1. diamond (carbon), V_C-Be_C complex, charge -1, spin 1/2, about Cs symmetry, nucleus: C with 3 C at 1.50 to 1.53 Å and 1 Be at 1.81 Å, 2.97 Å from the atom with the most spin, mean of 2 alike: DFT-HSE06 principal ¹³C hyperfine coupling constant of smallest magnitude -15.8 MHz, intermediate-magnitude principal value of the ¹³C hyperfine tensor -16.2 MHz, largest-magnitude principal value of the ¹³C hyperfine tensor -35.6 MHz, core polarisation term of the ¹³C isotropic HFCC 7.14 MHz
2. Ga2O3 in the amorphous phase, Ga atom (bonded to 4 O; to 5 O without the defect; 2.13 Å from the defect) at an O vacancy holding one H (charge +1; as H on metal; the missing O was bonded to 3 Ga; nearest metals Ga at 1.8 Å, Ga at 2.1 Å, Ga at 2.4 Å, Ga at 3.2 Å and Ga at 3.5 Å): LAK on r2SCAN geometries (remark: such values missed their lab check; a learned potential made the glass) ⁷¹Ga quadrupole coupling constant (C_Q) 18.3 MHz